Computed values

Within DFT-HSE06, Ni3Ca2O8 [C2/m, No. 12] is found to have a theoretical energy band gap of 2.48 eV.

Within r²SCAN+rVV10, GaTeCl [Pnnm] is found to have a theoretical energy band gap of 2.53 eV.